First-principles data

Task: estimate the r2SCAN+rVV10 result for Pb6S2TeSe3 [Cm] (remark: doubtful: it includes the strain energy of another functional's geometry).
Answer: mixing enthalpy with respect to P3̄m1 Pb₃STe₂ and P3̄m1 Pb₃SSe₂ 6.762 meV/atom